| compound | case | method | remark | conduction band minimum of the slab's upper half relative to vacuum [eV] |
|---|---|---|---|---|
| rearranged configuration of F-bearing a-Al2O3 after HF adsorption at 7.2 molecules/nm² | surface unit cell of 1.11 nm² | HSE06//r2SCAN+rVV10 | a rebuilt layer, which a real surface needn't reach; one patch of a glass that a learned potential made | -2.33 |